## bond scission of adsorbed CH₃C(CH₃)O that gives CH₃C(CH₂)O* and H* on copper (111)
RPBE//rev-vdW-DF2 results
transition-state energy referenced to the vapour-phase reactant: 1.62 eV

## reaction Ru(cymene)(tmm)* → Ru(cyclo[C(CH(CH3)2)CHCHC(CH2)CHCH])(tmm)* + H* on Ru(0001) precovered with 10.1 H per nm², 1.59 nm² cell, cymene: p-cymene, tmm: trimethylenemethane
RPBE//rev-vdW-DF2 results
remark: the search may have missed a lower arrangement of the layer; any barrier to entering the layer is left out
transition-state energy referenced to the vapour-phase reactant: 1.76 eV

## Si₂H₆* decomposition to SiH₃SiH₂* and H* on the (111) face of iridium carrying 3.1 acetylacetonate groups per square nanometer, 1.61 nm² cell, acac: acetylacetonate
r2SCAN+rVV10//rev-vdW-DF2 results
remark: the same calculation in rev-vdW-DF2 missed its lab check on clean surfaces' barriers; the layer has a lower arrangement that the search missed; the barrier may be too high, as the path starts above the reactants' lowest state; the layer rearranges into a higher form than its reference, and a lower one may exist; the search may have missed a lower arrangement of the layer; the saddle is mainly another motion than the bond's breaking
transition-state energy referenced to the vapour-phase reactant: 0.09 eV

## surface reaction Si₂H₆_ads → SiH₃SiH₂_ads + H_ads on Mo(110) with 10.7 × 10¹⁴ cm⁻² of preadsorbed F, periodic surface cell of 1.12 square nanometres
optB88-vdW//rev-vdW-DF2 results
remark: the same calculation in rev-vdW-DF2 missed its lab check on clean surfaces' barriers; the layer has a lower arrangement that the search missed; any barrier to entering the layer is left out
transition-state energy referenced to the vapour-phase reactant: -0.58 eV

## reaction Cu(acac)2* → Cu(acac)* + acac* on Al-terminated θ-CuAl2(001) precovered with 3.8 CH3 per nm², 1.83 nm² cell, acac: acetylacetonate
r2SCAN+rVV10//rev-vdW-DF2 results
remark: the same calculation in rev-vdW-DF2 missed its lab check on clean surfaces' barriers; the barrier may be far too high, as the path may not begin at the reactant's lowest pose; the surface itself rearranges; the layer rearranges into a higher form than its reference, and a lower one may exist; the search may have missed a lower arrangement of the layer; an earlier saddle may be higher
transition-state energy referenced to the vapour-phase reactant: -4.18 eV

## the reaction SiH2Cl2* → SiH2Cl* + Cl* on Ni/Si-terminated NiSi(111)
RPBE//rev-vdW-DF2 results
remark: the saddle is mainly another motion than the bond's breaking; further bonds break past the saddle
transition-state energy referenced to the vapour-phase reactant: 0.72 eV

## elementary step Al(iPr-MeAMD)Cl₂* → AlCl₂* + iPr-MeAMD* over CoAl(110) with mixed Al/Co termination, iPr-amd: N,N'-diisopropylacetamidinate
r2SCAN+rVV10//rev-vdW-DF2 results
remark: the same calculation in rev-vdW-DF2 missed its lab check; the slab's lower magnetic state isn't used
transition-state energy referenced to the vapour-phase reactant: -1.76 eV

## SiH₄* dissociation to SiH₃* + H* over Cl-precovered (7.3 nm⁻²), Si-terminated C54-TiSi₂(111), periodic surface cell of 1.36 square nanometres
optB88-vdW//rev-vdW-DF2 results
remark: the same calculation in rev-vdW-DF2 missed its lab check on clean surfaces' barriers; the layer has a lower arrangement that the search missed; the surface itself rearranges; counts from the reactant's rearranged layer; the top may be too high, as its layer is in a higher form than the reactant's; may include a further rebuilding of the surface; any barrier to entering the layer is left out
transition-state energy referenced to the vapour-phase reactant: 0.36 eV

## surface reaction SiCl₃F* → SiCl₃* + F* on the Ni-terminated δ-Ni₂Si(100) surface (axes b < a < c)
RPBE//rev-vdW-DF2 results
remark: only an estimate, as no saddle converged
transition-state energy referenced to the vapour-phase reactant: 1.12 eV

## the reaction SiCl2* → SiCl* + Cl* on Rh(111) precovered with 7.9 CO per nm², 1.01 nm² cell
rev-vdW-DF2 results
remark: this method missed its lab check on clean surfaces' barriers; any barrier to entering the layer is left out
transition-state energy referenced to the vapour-phase reactant: -2.44 eV

## reaction SiF₂I₂(a) → SiFI₂(a) + F(a) on RhSi(011) in the MnP structure with Si termination (axes b < a < c)
RPBE//rev-vdW-DF2 results
remark: the path may rise further; only an estimate, as no saddle converged; further bonds break past the saddle
transition-state energy referenced to the vapour-phase reactant: 0.59 eV

## reaction Ta(N(CH3)2)5* → Ta(CH3NCH2)(N(CH3)2)4* + H* on Al-terminated Al3Ta(110)
RPBE//rev-vdW-DF2 results
remark: the barrier may be too low, as DFT didn't follow the whole path
transition-state energy referenced to the vapour-phase reactant: 1.60 eV